Computed values

formula	system	theory	remark	log10 of the reaction probability per collision from the gas (300 °C, if the layer doesn't block it)
reaction MoH2Cp2* → MoHCp2* + H* on Mo(110) precovered with 10.3 CO per nm²	1.75 nm² surface supercell	harmonic transition-state theory on rev-vdW-DF2	this method missed its lab check on clean surfaces' barriers; any barrier to entering the layer is left out; may be too fast, as any rise to the separated fragments isn't counted	0.0
decomposition of surface-bound HCOOH to surface-bound CHOH and O on Ru(0001) with 2.9 coadsorbed CH2CHCH2 per nm²	1.02 nm² surface supercell	harmonic transition-state theory on optB88-vdW//rev-vdW-DF2	the same calculation in rev-vdW-DF2 missed its lab check on clean surfaces' barriers; any barrier to entering the layer is left out	-2.8
the reaction IrCp(CO)2* → Ir(CO)2* + (Cp)* on Ir(211) precovered with 5.5 H per nm²	1.82 nm² cell	harmonic transition-state theory on optB88-vdW//rev-vdW-DF2	the same calculation in rev-vdW-DF2 missed its lab check on clean surfaces' barriers; the saddle is mainly another motion than the bond's breaking; may be too fast, as any rise to the separated fragments isn't counted	0.0